Computed values

formula & space group & theory & result \\
\hline
Nb2HfB4 & #71 & r2SCAN+DMFT at 600 K with a fixed double counting, paramagnetic & DMFT bandgap Eg in the PM phase 0.0 eV; m*/m_DFT from DMFT 1.05; equal-time local moment from DMFT 1.678 μ_B \\
MoP3O9 & Cc & r2SCAN+U & mass density 3.24 g cm⁻³; formation energy ΔEcp relative to the most competing phases -80 meV per atom \\